HSE run on GaAl3As2PBi [#8] finished: bulk elastic modulus = 68 GPa
r²SCAN run on MnAlSi [#107] finished: bulk elastic modulus = 188 GPa
SevenNet-l3i5 (machine-learned potential) run on AgAu3Al4O8 [Imm2] finished: bulk elastic modulus = 166 GPa
GGA-PBEsol run on CsPbInCl6 [P312] finished: bulk elastic modulus = 13 GPa
GGA-PBEsol run on Cs2Pb2IBr5 [#8] finished: bulk elastic modulus = 17 GPa
PET-OMat-S (machine-learned potential) run on BaAg2Al2 [P4/nmm] finished: bulk elastic modulus = 49 GPa
GGA-PBEsol run on Ti4Nb2Mo [#2] finished: bulk elastic modulus = 145 GPa
rVV10 run on In6TeS2Se3 [Cm] finished: bulk elastic modulus = 27 GPa
GGA-PBEsol run on MgYAl4 [Immm] finished: bulk elastic modulus = 68 GPa
PET-OMat-S (machine-learned potential) run on Ta7Nb5Cr4 [#215] finished: bulk elastic modulus = 184 GPa
PET-MAD-S 1.6 (machine-learned potential) run on In6Se3S5 [#8] finished: bulk elastic modulus = 57 GPa
r2SCAN+D3(BJ) run on AsPN2F4 [Cm] finished: bulk elastic modulus = 16 GPa
EAM (force field) run on Ag4Cu2Ni3 [#8] finished: bulk elastic modulus = 112 GPa
HSE06+D3(BJ) run on Ga4SeS3 [#8] finished: bulk elastic modulus = 40 GPa
GGA-PBEsol run on PdNiPtSi2 [#26] finished: bulk elastic modulus = 203 GPa
GGA-PBEsol run on Ag2CuInS4 [#82] finished: bulk elastic modulus = 73 GPa
PET-MAD-S 1.6 (machine-learned potential) run on RhAg3Zn4 [#123] finished: bulk elastic modulus = 102 GPa
PET-OMat-S (machine-learned potential) run on V7W6 [#166] finished: bulk elastic modulus = 232 GPa
PET-OMat-S (machine-learned potential) run on CdIn2SnAs2P2 [#42] finished: bulk elastic modulus = 51 GPa
GGA-PBEsol run on Li6Nb2O7 [#2] finished: bulk elastic modulus = 101 GPa
r²SCAN run on Pt6NiZn2 [#69] finished: bulk elastic modulus = 232 GPa
GGA-PBEsol run on MnFeAl [I4mm] finished: bulk elastic modulus = 192 GPa
PET-OMat-S (machine-learned potential) run on Ta8Ag3Au [#1] finished: bulk elastic modulus = 151 GPa
MEAM (force field) run on FeMn2CoNi8 [P-31m] finished: bulk elastic modulus = 179 GPa